DFT results

UFeCsN3 in P21/m / DFT-r2SCAN / hole effective mass along the b axis 0.62 m₀ / hole mass mh at 11 degrees from [101] 45 m₀
ZnTiSc2 in P4/mmm / DFT-r2SCAN / net magnetization 0.00 Bohr magnetons per atom
SnZn2Pt9 in P4/mmm / DFT-r2SCAN / volume per atom 15.3 A^3/atom
InPtMg2Ba in I4mm / DFT-r2SCAN / real dielectric function ε1(633 nm) -8.3 / imaginary part of the dielectric function at 633 nm 10
K2LiV5O14·5H2O in P-1 / r²SCAN with spin–orbit coupling / valence-band spin splitting Δv 0.00 meV / linear-in-k valence-band spin-splitting parameter 0.00 eV Å / CB spin splitting 0.00 meV / spin-splitting parameter α of the conduction band 0.00 eV Å
Ga2IrLa2 in C2/m / DFT-r2SCAN / unscreened plasma energy of the conduction electrons 3.00 eV / lowest bare plasma energy over all polarisations 2.09 eV / energy of the lowest plasmon mode 12.78 eV / localized surface plasmon resonance quality factor −ε1/ε2 at 633 nm 0.33 / solar energy absorption of an opaque layer 44 % / T_lum (film thickness 10 nm) 35 %
Sc4InC2S in P-6m2 / DFT-r2SCAN / real dielectric function ε1(633 nm) 6.1 / imaginary part of the dielectric function at 633 nm 11
C12H24CoN18O10 in P-1 / r²SCAN+rVV10 / electron effective mass at 12° from the normal to the ab plane 22 m₀ / effective electron mass at 4° to the a direction 24 m₀
Ti3OCl7 in Cm / r²SCAN+U+rVV10 / energy above hull (E_hull) 49 meV per atom / crystal density 2.82 g cm⁻³
SnTlKSe2 in C2/m / r²SCAN+rVV10 / enthalpy of formation -0.73 eV per atom
In8Ir2Sr in Pbam, recoil-free γ-ray resonance absorption by iridium-193 / DFT-r2SCAN / average isomer shift relative to Ir metal -0.99 mm/s
LiMnUS4 in Imma / DFT-r2SCAN / net magnetization 0.86 Bohr magnetons per atom
C8H8N2O4S2 in P-1 / r²SCAN+rVV10 / energy above hull (E_hull) 323 meV per atom / cohesive energy 4.73 eV per atom / crystal density 1.71 g cm⁻³
CaO (calcia) in P63/mmc / DFT-r2SCAN / ratio of bulk to shear moduli (K/G) 1.62 / speed of sound (longitudinal) 7.88 km/s / transverse elastic wave velocity vt 4.59 km/s / average elastic wave velocity vm 5.09 km/s / Debye characteristic temperature 632 K / minimum lattice thermal conductivity 1.7 W/mK; vs expt.: CaO (Fm-3m): transverse speed of sound 4.905 km/s (300 K, isotropic average from elastic moduli); CaO (lime, Fm-3m): longitudinal speed of sound 7.945 km/s (polycrystal, 298 K, 98% dense, ultrasonic interferometry); CaO (rock salt, Fm-3m): Debye temperature 674.4 K (single crystal, 298 K, from elastic constants, Hill average from single-crystal constants)
TlCa2MnCl8 in P2/m / r²SCAN+U+rVV10 / hole effective mass along the b axis 0.66 m₀ / hole mass mh at 11 degrees from [10−1] 3.6 m₀ / hole mass mh at 14 degrees from [101] 20 m₀
Hf3ZrCo4 in R-3m / DFT-r2SCAN / 5d-projected electron count per Hf site in the occupied bands 3.2 / hafnium 5d band centre (filled states only, Fermi level at zero) -2.60 eV / 4d-projected electron count per Zr site in the occupied bands 3.2 / zirconium 4d band centre (filled states only, Fermi level at zero) -2.54 eV / 3d-projected electron count per Co site in the occupied bands 7.7 / cobalt 3d band centre (filled states only, Fermi level at zero) -2.51 eV